Computed values

Pd3Au (I4/mmm), -1.5% biaxial strain in the (100) plane | HSE | atomic volume: 15.6 A^3/atom
rhombohedral AcGaF6 (R-3m, No. 166), P = 16 GPa | GGA-PBEsol | atomic volume: 11.3 A^3/atom